Computed values

Mg2FeH6 [Fm-3m] by r2SCAN -> H Bader charge -0.57 e